First-principles data

| Compound | Case | Theory | Minimum Ru(ads)-Ru(surf) bond distance [Å] | r(Ru–C) within the adsorbate [Å] | r(C–O) within the adsorbate [Å] |
|---|---|---|---|---|---|
| Ru(CO)3 adsorbed on Ru(0001) with an O precoverage of 12.6 nm⁻² | surface cell area 1.59 nm² | rev-vdW-DF2 | 2.90 | 1.90 | 1.14 |